r²SCAN run on Zr6RuSn2 [P-62m], neutral hydrogen at an interstitial site (H_{i}), calculated in a cell of 27 atoms finished: mean density of states in a window of roughly ±0.4 eV centred on E_F = 0.885 states/eV per atom
SG4 run on Mo8P5 [Pm], neutral molybdenum vacancy (V_{Mo}) (site 3 of 8), supercell of 26 atoms, under molybdenum-rich conditions (remark: doubtful: it includes the strain energy of another functional's geometry) finished: formation energy = 2.18 eV
DFT-LDA run on Y2NiZn [P4/mmm], (110) surface, 4.8 Å film finished: work function Φ = 3.38 eV
r²SCAN run on SrMg2Ag9 [R-3m], neutral strontium vacancy (V_{Sr}), calculated in a cell of 48 atoms finished: average displacement of first-nearest-neighbor atoms away from the defect site = -0.046 Å, maximum change in position of a host atom = 0.215 Å
TPSS run on (010) Al3PAs2 surface [Imm2], 6.0 Å thick film finished: surface energy σ = 0.81 J m-2
r²SCAN run on RuNiAl2 [P4/mmm] finished: a = 4.075 Å, lattice constant c = 3.009 Å, theoretical density = 7.101 g/cm^3, mean nearest-neighbor separation = 2.533 Å, average nearest-neighbor distance around Ni (CN = 8) = 2.533 Å
r²SCAN run on (010) AgCuO2 surface [P2_1/c], 6.5 Å thick film finished: mean nearest-neighbor separation = 1.920 Å, slab thickness between the outermost nuclei = 4.958 Å, shortest interatomic distance = 1.800 Å
MS-B86bl run on ZrSc7Si [Fmm2] (remark: doubtful: it includes the strain energy of another functional's geometry) finished: mixing energy relative to Sc8Si and Zr8Si in the I4/mmm structure = 1.918 meV per atom
r²SCAN run on TaV2Ni [Ama2] finished: heat of formation = -0.10 eV atom⁻¹
r2SCAN+rVV10 run on wolframite-type MgWO4 [P2/c], Ge substituting for W, 1 in 8 finished: ΔE_sub = 6.64 eV
GGA-PBEsol run on NiFe [P2/m] finished: a = 4.320 Å, b = 2.472 Å, lattice constant c = 6.065 Å, theoretical density = 8.809 g/cm^3, mean nearest-neighbor separation = 2.451 Å, average nearest-neighbor distance around Fe (CN = 12) = 2.485 Å [measured: NiFe (tetrataenite, P4/mmm): density 8.28 g/cm³]
optB88-vdW run on Cu3AsS4 [Pmn2_1], mercury substituting for copper (Hg_{Cu}) (site 1 of 2), sublattice concentration 1/12 (remark: doubtful: it includes the strain energy of another functional's geometry) finished: ΔE_sub = 0.32 eV